crystal  space group  theory  result
tetragonal NiPt2Au  P4/mmm  r2SCAN  ε2 at 0.5 eV excluding the intraband (Drude) term 75; ε2 at 0.75 eV excluding the intraband (Drude) term 65; ε2 at 1 eV excluding the intraband (Drude) term 45; ε2 at 1.25 eV excluding the intraband (Drude) term 34; ε2 at 1.5 eV excluding the intraband (Drude) term 29; ε2 at 2 eV excluding the intraband (Drude) term 21
Ti3Se  I-4  r2SCAN  ε2 at 0.5 eV excluding the intraband (Drude) term 65; ε2 at 0.75 eV excluding the intraband (Drude) term 51; ε2 at 1 eV excluding the intraband (Drude) term 40; ε2 at 1.25 eV excluding the intraband (Drude) term 35; ε2 at 1.5 eV excluding the intraband (Drude) term 32; ε2 at 2 eV excluding the intraband (Drude) term 24
NiRhBi2  P-3m1  r2SCAN  ε2 at 0.5 eV excluding the intraband (Drude) term 72; ε2 at 0.75 eV excluding the intraband (Drude) term 62; ε2 at 1 eV excluding the intraband (Drude) term 41; ε2 at 1.25 eV excluding the intraband (Drude) term 26; ε2 at 1.5 eV excluding the intraband (Drude) term 18; ε2 at 2 eV excluding the intraband (Drude) term 14
Sc3Zr2Al3  Immm  r2SCAN  ε2 at 3 eV excluding the intraband (Drude) term 12; ε2 at 5 eV excluding the intraband (Drude) term 8.0
tetragonal LaCrC  P4/nmm  r²SCAN+rVV10  ε2 at 3 eV excluding the intraband (Drude) term 12; ε2 at 5 eV excluding the intraband (Drude) term 10
tetragonal ScRh2Sn  P4/mmm  r2SCAN  ε2 at 3 eV excluding the intraband (Drude) term 11; ε2 at 5 eV excluding the intraband (Drude) term 12
tetragonal Rh2PdSn2  P4/mbm  r2SCAN  ε2 at 0.5 eV excluding the intraband (Drude) term 41; ε2 at 0.75 eV excluding the intraband (Drude) term 32; ε2 at 1 eV excluding the intraband (Drude) term 27; ε2 at 1.25 eV excluding the intraband (Drude) term 24; ε2 at 1.5 eV excluding the intraband (Drude) term 18; ε2 at 2 eV excluding the intraband (Drude) term 13
Mg5Au2Ge  Pbam  r2SCAN  ε2 at 3 eV excluding the intraband (Drude) term 10; ε2 at 5 eV excluding the intraband (Drude) term 3.3